Simulation summary

| compound | case | theory | remark | result |
|---|---|---|---|---|
| clean (110)-oriented RuAl surface | surface Ru atom (bonded to H, 6 Al and 4 Ru; level with the adsorbate-free surface's top heavy atom) beside reacted SiH2I2 (split into SiH (on Ru), H (on Ru), I (on Ru) and I (on Al and Ru)), at a coverage of 1.00/nm² | r²SCAN+rVV10 | other products may be lower | Ru–H bond length 1.85 angstrom; shortest Ru–Al bond length 2.55 angstrom; distance from Ru to its farthest bonded Al neighbor 2.61 angstrom; d_min(Ru–Ru) 2.93 angstrom; upper end of the Ru–Ru bond-length range 3.01 angstrom |
| hexafluoroacetylacetone (enol) adsorbed on bare rutile TiO2(110) | coverage 0.87 per nm², reacted: split into C5HO2F6 (on Ti) and H (on O), 1 O-H bond opened | r²SCAN+rVV10 | not checked against measurements; depends on the slab's thickness; other products may be lower | reactive adsorption energy E_ads vs. gas-phase adsorbate (more negative = stronger binding) -2.27 eV |
| gaseous ZrCp⁻ | triplet, anion of: (cyclopentadienyl)zirconium | ωB97X-D3(BJ) | - | Hirshfeld atomic charge of Zr -0.47 e; Hirshfeld charge on the Cp ligand -0.53 e; net Hirshfeld spin population at the Zr site 1.53; Hirshfeld spin population on the Cp ligand 0.47 |
| solid Ni(C14H23)2 (C14H23 has SMILES CC(C)c1cc(C(C)C)c(C(C)C)[cH-]1) | crystal of discrete molecules packed in P-1, 1 f.u. in the primitive cell | r²SCAN+rVV10//rev-vdW-DF2 | the same calculation in rev-vdW-DF2 missed its lab check on differences between like compounds | energy of sublimation in the static-lattice approximation 151.9 kJ mol⁻¹; sublimation enthalpy ΔH_sub at 298 K 148.9 kJ mol⁻¹ |